Calculated properties

We ran PBE on Ag<sub>8</sub>KLuSb<sub>4</sub> (No. 12) (pressurized to 6 GPa) and found that its cell volume per atom is 20.8 Å^3/atom.